Computed values

When cleavage along the (0001) plane of silicon nitride (#176) (β-Si3N4 prototype, fracture through the 1.45 Å interlayer gap, both surfaces (Si,N)-terminated) is calculated with PBEsol on rescaled r²SCAN geometries (remark: not checked against measurements; may depend on the slab's thickness), the relaxed work of separation (both faces together, in the 1×1 cell) is 5.23 J/m².
We ran optB88-vdW//r²SCAN+rVV10 on tetrakis(dimethylamido)hafnium adsorbed on a full inhibitor layer of acetic acid (bound by AcOH + OH* → C2H3O2* + H2O; 5.7 per nm²) on wurtzite CoO(0001) with 5.7 bridging OH per nm² (a model of cobalt's native oxide) (1.40 nm² cell) (remark: not checked against measurements; this method nearly closes the oxide's gap) and found that its molecular adsorption energy (negative if bound) is -0.74 eV.
When Al on a lattice site (AlC) in diamond (carbon) (charge 0, spin 1/2, about C3v symmetry, nucleus: C with 3 C at 1.50 to 1.52 Å and 1 Al at 1.77 Å, 2.92 Å from the atom with the most spin, mean of 3 alike) is calculated with r²SCAN on HSE06 geometries (remark: in a test radical the isotropic part was over 25% off the all-electron value), the isotropic ¹³C hyperfine coupling a is 3.25 MHz and the axial ¹³C hyperfine coupling b (A∥ = a + 2b) is 4.24 MHz.
When the gas-phase reaction Ba(hfac)2 → Ba(hfac) + hfac (hfac: hexafluoroacetylacetonato) is calculated with ωB97M-V//PBE0-D3(BJ) (remark: not checked against measurements), the bond dissociation enthalpy at 298 K is 479.9 kJ/mol, the Gibbs energy of reaction at 298 K and 1 bar is 422 kJ/mol, the Gibbs energy of reaction at 500 K and 1 bar is 378 kJ/mol and the Gibbs energy of reaction at 700 K and 1 bar is 333 kJ/mol.
We ran TASK on complex of one oxygen vacancy and 2 hydrogen atoms near the a-Al2O3/a-InGa3Zn2O8 interface (d_int = 0.3 Å (in a-InGa3Zn2O8, from interface #1)) (remark: one site in one model; the glass itself may hold the carrier; the same calculation in HSE06 missed its lab check) and found that its transition level above valence band of amorphous InGa3Zn2O8 (+2/0) is 2.42 eV.
We ran r²SCAN ΔSCF on an O atom (neighbours Zn at 2.05 Å (which has 4 O), In at 2.14 Å (5 O), In at 2.17 Å (6 O), In at 2.27 Å (5 O); 2.54 Å from the defect) at an O vacancy (charge 0; the missing O was bonded to 3 In and 1 Zn; nearest metals In at 1.7 Å, In at 2.1 Å, Zn at 2.4 Å, In at 2.7 Å and Zn at 3.1 Å) in amorphous In-Ga-Zn-O (In:Ga:Zn = 4:2:3) (remark: not checked against measurements; a learned potential made the glass; it may ionize in a larger cell) and found that its core-level O 1s binding-energy shift (relative to its element's mean in the defect-free film) is -0.41 eV.
When a Zn atom (neighbours O at 1.83, 1.85 and 1.97 Å; nearest metal Zn at 2.66 Å; 2.31 Å from the defect) at an O vacancy (charge +1; the missing O was bonded to 1 In and 3 Zn; nearest metals In at 2.2 Å, Zn at 2.2 Å, Zn at 2.3 Å, Zn at 2.5 Å and Zn at 3.7 Å) in amorphous In-Ga-Zn-O (In:Ga:Zn = 2:1:2) is calculated with HSE06 on r²SCAN geometries (remark: a learned potential made the glass; it may ionize in a larger cell; this form is never the stable one in HSE06), the net s spin on the atom (in its PAW sphere) is 0.001 electrons, the net p spin on the atom (in its PAW sphere) is 0.003 electrons and the net d spin on the atom (in its PAW sphere) is 0.005 electrons.
When CHCH(CH)O* → CHCH(C)O* + H* on Ir(211) is calculated with rev-vdW-DF2 (remark: not checked against measurements), the reaction energy (each species adsorbed separately) is -0.04 eV.
We ran rev-vdW-DF2 on CCHCH(O)CHCHC adsorbed on the Ru(10-15) surface (remark: this method missed its lab check) and found that its formation energy (against CH4(g), H2O(g) and H2(g)) is 5.46 eV.
We ran scalar-relativistic PBE0 on the isolated neutral Ga–Kr diatomic system (ΔE = E_pair − ΣE_atom, lowest electronic state identified) (remark: not checked against measurements) and found that its interaction energy (0.6 Å apart) is 1015.0 eV, its interaction energy (0.7 Å apart) is 570.3 eV, its interaction energy (0.8 Å apart) is 329.3 eV, its interaction energy (0.9 Å apart) is 201.5 eV, its interaction energy (1 Å apart) is 129.4 eV and its interaction energy (1.1 Å apart) is 85.90 eV.
We ran PBE0-D3(BJ) on the gas-phase reaction ZnEt2 + HF → ZnEtF + C2H6 and found that its magnitude of the transition state's imaginary frequency is 1002 cm-1, its F-H distance in the transition state (breaking bond) is 1.161 Å, its Zn-C distance in the transition state (breaking bond) is 2.123 Å, its C-H distance in the transition state (forming bond) is 1.423 Å and its Zn-F distance in the transition state (forming bond) is 2.099 Å.
We ran PBEsol ΔSCF on r²SCAN+rVV10 geometries on a Zn atom (bonded to 2 Cl, and to 2 O of the surface) of intact adsorbed ZnCl2 on OH-terminated α-cristobalite SiO2(101) bearing 4.9 single Si–OH groups per square nanometer (areal coverage of 0.61 per square nanometer) (remark: not checked against measurements) and found that its core-level Zn 2p3/2 binding-energy shift (relative to Zn bonded to 2 Cl in gaseous ZnCl2) is -2.45 eV.
We ran r²SCAN on a Ga atom (neighbours O at 1.85, 1.92, 1.92 and 1.95 Å; H at 1.90 Å; nearest metal In at 2.99 Å; 1.9 Å from the defect) at interstitial H (charge -1; as H on metal; nearest metals Ga at 1.9 Å, In at 2.0 Å, Zn at 2.5 Å, In at 3.0 Å and In at 3.1 Å) in amorphous In-Ga-Zn oxide (In:Ga:Zn = 2:1:1) (remark: not checked against measurements; a learned potential made the glass; usually not the lowest form at this charge; without the cell's charged background, about 0.2 eV higher per unit of positive charge; with the core hole its sign may differ) and found that its initial-state Ga 1s binding-energy shift (relative to its element's mean in the defect-free film) is 0.28 eV and its initial-state Ga 1s binding-energy shift (relative to the same atom without the defect) is -0.18 eV.
We ran rev-vdW-DF2 on one N-for-Si substitution 3.1 Å deep in C54-type TiSi2(111) with Si termination (a < b < c setting, N relaxes off-site) (remark: this method missed its lab check on pure metals; the clean surface is partly reconstructed; a host atom moved far off its site) and found that its substitution energy (N taken from gaseous NH3 minus 3/2 H2, Si returned to solid Si) is 2.15 eV.
When an adlayer of acac on Sc/Si-terminated ScSi(010) (axes c < a < b) (1.6 nm² cell, acac: acetylacetonate) is calculated with optB88-vdW//rev-vdW-DF2 (remark: not checked against measurements), the mean formation energy per adsorbate (0.6 per nm², against CH4(g), H2O(g) and H2(g)) is 1.87 eV, the mean formation energy per adsorbate (2.5 per nm², against CH4(g), H2O(g) and H2(g)) is 1.72 eV and the mean formation energy per adsorbate (3.1 per nm², against CH4(g), H2O(g) and H2(g)) is 1.84 eV.
When t-ZrO2:Ba (P42/nmc) with 6.25% Ba on the cation sublattice and 3.12% charge-compensating V_O on the O sublattice (coherent with the (111) plane of the polar phase at -2% biaxial strain, in its own most stable orientation, one SQS supercell (Zr30Ba2O62)) is calculated with r²SCAN+rVV10 (remark: the tetragonal cell is distorted, and is tetragonal only on average), the volume per cation site is 34.07 Å³ and the mean in-plane stress (positive if tensile) is -4.4 GPa.